{"formula": "zincblende gallium arsenide", "sg": "F4̄3m", "case": "Ir interstitial (Irᵢ), charge +2, spin 1/2, about Cs symmetry, nucleus: Ga with 4 As at 2.46 to 2.47 Å, 4.14 Å from the atom with the most spin", "xc": "hybrid DFT (HSE06)", "remark": "rough, as it's sensitive to the k-mesh; the isotropic part lacks core polarization", "gallium-69 hyperfine parameter along the principal axis of weakest coupling [MHz]": 81.1, "middle principal value of A(⁶⁹Ga) by magnitude [MHz]": 81.2, "⁶⁹Ga A-tensor eigenvalue of largest magnitude [MHz]": 99.8}